DFT results

MACE-MPA-0 (machine-learned potential) gives Vac<sub>Sb</sub>[0] (site 6 of 6) in In<sub>6</sub>AlPSb<sub>6</sub> (P1) (28-atom cell, from the pure elements) an E<sub>form</sub> of 1.68 eV.